{"compound": "Ca3Ag3Sn", "space_group": "C2/m", "method": "DFT (r2SCAN)", "resistivity times mean free path along worst axis [×10⁻¹⁶ Ω m²]": 56.7}
{"compound": "Pt₃Ag₂", "space_group": "Cm", "method": "DFT (r2SCAN)", "plasma frequency [eV]": 4.86, "rms Fermi velocity [×10⁵ m/s]": 4.02, "resistivity times mean free path [×10⁻¹⁶ Ω m²]": 10.1, "lowest plasma frequency [eV]": 3.00, "highest plasma frequency [eV]": 6.39, "resistivity times mean free path along best axis [×10⁻¹⁶ Ω m²]": 6.00}
{"compound": "La₂In", "space_group": "Pnma", "method": "DFT (r2SCAN)", "electrons per atom (filled shells, In 5p)": 2.2, "band centre from the Fermi level (filled shells, In 5p) [eV]": -1.25}
{"compound": "LaYTe₃", "space_group": "Pnma", "method": "r2SCAN+rVV10 shifted to the HSE06 gap", "refractive index at long wavelengths": 3.19, "electronic permittivity": 10.2, "refractive index at 589 nm": 3.71, "birefringence at long wavelengths": 0.054, "birefringence at 589 nm": 0.080, "onset of direct absorption at 1 per μm [eV]": 1.14}
{"compound": "ScZrS", "space_group": "P4/nmm", "method": "DFT (r2SCAN)", "states at the Fermi level per eV per atom of its element (Sc 3d)": 0.74, "states at the Fermi level per eV per atom of its element (Zr 4d)": 1.38, "states at the Fermi level per eV per atom of its element (S 3p)": 0.054}
{"compound": "Na₂ScPuTe₄", "space_group": "P2/m", "method": "r2SCAN+rVV10", "electron mass (along b) [m_e]": 4.7, "electron mass (along a) [m_e]": 8.5}
{"compound": "K₄SrPu₃O₁₂", "space_group": "Im-3m", "method": "hybrid DFT (HSE06)", "calculated band gap [eV]": 2.06}
{"compound": "Sr₂IrPt₃Sn₄", "space_group": "P-4m2", "method": "DFT (r2SCAN)", "nearest neighbours (Pt–Sn) [Å]": 2.66, "nearest neighbours (Ir–Sn) [Å]": 2.67, "nearest neighbours (Sr–Sn) [Å]": 3.47}
{"compound": "NaAgHg₂Cl₆", "space_group": "C2/c", "method": "r2SCAN+rVV10", "calculated band gap [eV]": 1.65}
{"compound": "YbFe₄Sb₁₂ skutterudite", "method": "DFT (r2SCAN)", "bulk modulus [GPa]": 74}
{"compound": "Sn₄SbAsSe₂", "space_group": "P2/m", "method": "r2SCAN+rVV10", "reflectance (450 nm) [%]": 68, "reflectance (550 nm) [%]": 69, "reflectance (633 nm) [%]": 72, "reflectance (650 nm) [%]": 73}
{"compound": "TaTeBr₉", "space_group": "P2₁/m", "method": "r2SCAN+SOC", "valence spin splitting [meV]": 0.00, "valence spin splitting coefficient α [eV Å]": 0.00, "conduction spin splitting [meV]": 0.00, "conduction spin splitting coefficient α [eV Å]": 0.00}